DFT results

compound, system, functional, remark, result
Al substituting for Ta in amorphous Ta50C25N25, site-averaged, DFT (r2SCAN), not checked against measurements; a learned potential made the glass; only 2 sites gave a value; sites were chosen for an easy hop of the host's atom, binding energy to a neighbouring Ta vacancy (positive if they attract) 0.36 eV
Li on Ta's site in amorphous Ta2N, mean over sites, PBEsol on r²SCAN geometries, not checked against measurements; a learned potential made the glass; sites were chosen for an easy hop of the host's atom, binding energy to a neighbouring Ta vacancy (positive if they attract) 0.26 eV
La on Ta's site in amorphous TaN, mean over sites, RPBE on r²SCAN geometries, not checked against measurements; a learned potential made the glass; some hops differ from the host atom's; some hops don't start from their lowest state; sites were chosen for an easy hop of the host's atom, binding energy to a neighbouring Ta vacancy (positive if they attract) 1.76 eV
Na on Ta's site in amorphous Ta50Si20N30, mean over sites, DFT (r2SCAN), not checked against measurements; a learned potential made the glass; some hops differ from the host atom's; sites were chosen for an easy hop of the host's atom, binding energy to a neighbouring Ta vacancy (positive if they attract) 0.51 eV
Si on Ta's site in amorphous Ta50N32O18, mean over sites, DFT (r2SCAN), not checked against measurements; a learned potential made the glass; some hops don't start from their lowest state; some hops differ from the host atom's; sites were chosen for an easy hop of the host's atom, binding energy to a neighbouring Ta vacancy (positive if they attract) 0.72 eV; activation energy of the vacancy hop relative to Ta's own (barrier difference less binding) -0.81 eV